According to PBE0-D3(BJ), gaseous AsCl2(OMe) has an As-Cl bond distance, center to ligand of 2.192 Å, an As-O bond distance, center to ligand of 1.743 Å, a partial charge on the central As from IAO population analysis of 0.98 e and a Bader charge of the central As atom of 1.55 e.

At the ωB97X-D3(BJ) level, gaseous AsCl2(NCO) (name: dichloro(isocyanato)arsine) shows a center–ligand internuclear distance R(As–Cl) of 2.169 Å, a distance between As and N of 1.828 Å, a Cl–As–Cl valence angle of 98 deg and an angle between the As–Cl and As–N bonds of 99 deg.

According to ωB97X-D3(BJ), gaseous AsCl2(OEt) (name: dichloro(ethoxy)arsine) has a center–ligand internuclear distance R(As–Cl) of 2.181 Å, a distance between As and O of 1.739 Å, a Cl–As–Cl valence angle of 97 deg and an angle between the As–Cl and As–O bonds of 100 deg.

According to ωB97X-D3(BJ), gaseous AsCl2(NHMe)⁺ (doublet, cation of: dichloro(methylamino)arsine) (remark: the ion is at best metastable) has a center–ligand internuclear distance R(As–Cl) of 2.120 Å, a distance between As and N of 1.943 Å, a Cl–As–Cl valence angle of 102 deg, a Cl-As-N bond angle (min.) of 93 deg and a largest Cl–As–N bond angle of 95 deg.